We ran DFT-r2SCAN on GaAlSi2As2 [P3m1] and found that its shear modulus is 52 GPa and its Young's modulus is 129 GPa. We ran DFT-r2SCAN on Sc3Ni2AuSiSb2 [P3m1] and found that its shear modulus is 65 GPa and its Young's modulus is 163 GPa. We ran DFT-r2SCAN on Zn2AuGaTe4 [I-42m] and found that its shear modulus is 23 GPa and its Young's modulus is 61 GPa. We ran DFT-PBEsol on Pr8YGa [P4/mmm] and found that its shear modulus is 19 GPa and its Young's modulus is 50 GPa. We ran DFT-r2SCAN on W2OsN [P4/nmm] and found that its shear modulus is 143 GPa and its Young's modulus is 379 GPa. When CoBe4B [R3m] is calculated with DFT-r2SCAN, the shear modulus is 207 GPa and the Young's modulus is 457 GPa. We ran DFT-r2SCAN on Sc4As2Se3 [Immm] and found that its shear modulus is 46 GPa and its Young's modulus is 113 GPa. When delafossite LaCuO2 [R-3m] is calculated with r²SCAN+U, the shear modulus is 27 GPa and the Young's modulus is 75 GPa. When Sb2SeS2 [Pnma] is calculated with r²SCAN+rVV10, the shear modulus is 17 GPa and the Young's modulus is 43 GPa. We ran DFT-r2SCAN on CuWMoO7 [C2] and found that its shear modulus is 45 GPa and its Young's modulus is 117 GPa. We ran DFT-r2SCAN on Si18BC16N [Pm] and found that its shear modulus is 195 GPa and its Young's modulus is 453 GPa. When Hf4Ni4GaGe2Sb [I-42m] is calculated with DFT-r2SCAN, the shear modulus is 90 GPa and the Young's modulus is 224 GPa. When W3B5 [R32] is calculated with DFT-r2SCAN, the shear modulus is 240 GPa and the Young's modulus is 584 GPa. When cesium tetrabromogallate [Pna21] is calculated with DFT-r2SCAN, the shear modulus is 4 GPa and the Young's modulus is 9 GPa. We ran r²SCAN+rVV10 on B1 yttrium monotelluride and found that its shear modulus is 27 GPa and its Young's modulus is 71 GPa. When divanadium pentoxide [P4/n] is calculated with r²SCAN+U+rVV10, the shear modulus is 38 GPa and the Young's modulus is 86 GPa. We ran r²SCAN+rVV10 on ordered Cd0.5Zn0.5Sb [P212121] and found that its shear modulus is 27 GPa and its Young's modulus is 68 GPa. When beta-rhenium(IV) oxide is calculated with DFT-PBEsol, the shear modulus is 165 GPa and the Young's modulus is 418 GPa. When orthorhombic perovskite calcium manganese oxide is calculated with r²SCAN+U, the shear modulus is 114 GPa and the Young's modulus is 287 GPa. When ordered Rb0.5K0.5AlO2 [Pbca] is calculated with DFT-r2SCAN, the shear modulus is 43 GPa and the Young's modulus is 108 GPa. We ran r²SCAN+rVV10 on monazite-type anhydrous calcium sulfate [P21/c] and found that its shear modulus is 32 GPa and its Young's modulus is 85 GPa. In the lab, CaSO4 (anhydrite, Cmcm) shows a shear modulus of 33.6 GPa (isotropic polycrystal average) and a Young's modulus of 87 GPa. We ran DFT-PBEsol on Sc2PS [R-3m] and found that its shear modulus is 70 GPa and its Young's modulus is 172 GPa. When Ga2AlV3O12 [C2/m] is calculated with r²SCAN+U, the shear modulus is 71 GPa and the Young's modulus is 187 GPa. When 4H-SiC [P63mc] is calculated with DFT-r2SCAN, the shear modulus is 202 GPa and the Young's modulus is 468 GPa. When it is measured, the Young's modulus is 440 GPa (4-layer polytype, ceramic, mixed 4H/6H, powder with 0.22 wt% O, 3.19 g/cm3). When SiC (phase not stated) is measured, the shear modulus is 181 GPa (ceramic, 99.99% purity).